Sc-doped rutile TiO₂ with 2 Sc replacing Ti and 1 O vacancy per 8 formula units, lowest-energy config. found, fully strained (101) epi film on RuO₂, SG P1, ideal rutile a, b, c axes by PBEsol (remark: not checked against measurements) → lattice constant a 4.622 Å, lattice constant b 4.469 Å, lattice constant c 3.071 Å, volume per formula unit 31.63 Å³, largest deviation of a cell angle from 90° 3.5 degrees
the reactant complex of the gas-phase ligand exchange Al(CH3)2Cl + SiH3N(CH3)2 → Al(N(CH3)2)(CH3)2 + SiH3Cl, singlet by PW6B95-D3(BJ)//ωB97X-D3(BJ) (remark: not checked against measurements) → enthalpy at 298 K relative to the separated reactants -109.0 kJ/mol
Rh₃Se₈ (#148), r2SCAN lattice parameters and atomic positions by r2SCAN + Boltzmann transport with a constant mean free path (remark: not checked against measurements) → transverse orbital magnetoresistance Δρ/ρ (averaged over three axes, with field times mean free path at 100 T nm) 0.63 %, transverse orbital magnetoresistance Δρ/ρ (averaged over three axes, with field times mean free path at 1000 T nm) 31 %, longitudinal orbital magnetoresistance Δρ/ρ (averaged over three axes, with field times mean free path at 100 T nm) 0.42 %, longitudinal orbital magnetoresistance Δρ/ρ (averaged over three axes, with field times mean free path at 1000 T nm) 12 %
antiparallel bilayer SnS₂ with AbC AcB stacking, under -2% biaxial strain, stacking listed bottom to top, anions in uppercase by HSE06 on r2SCAN+rVV10 geometries (remark: not checked against measurements) → calculated band gap 2.28 eV
gas-phase dissociative ionization e⁻ + BMe2(NH2) → BMe(NH2) + CH3⁺ + 2 e⁻ by ωB97M-V//ωB97X-D3(BJ) (remark: not checked against measurements) → thermochemical threshold energy at 0 K 14.24 eV
reaction dmap* + HI* → Hdmap* + I* on Ni(111), Hdmap: 1-dimethylamino-2-propanol, dmap: 1-dimethylamino-2-propoxide by rev-vdW-DF2 (remark: this method missed its lab check; the path may rise further; only an estimate, as no saddle converged) → activation barrier from the separately adsorbed reactants 0.61 eV
pre-reaction complex for the gas-phase abstraction reaction WF₆ + SiH₃ → WF₅ + SiH₃F, multiplicity: doublet by PBE0-D3(BJ)//ωB97X-D3(BJ) (remark: not checked against measurements; strong spin-orbit coupling is left out) → enthalpy at 298 K relative to the separated reactants -1.3 kJ/mol
cubic Y2O3 (Ia-3), Hf on Y's site next to N on O's site, charge +1, C1 symmetry by PBEsol at r2SCAN's lattice → bond length N-Hf (at the defect) 2.128 Å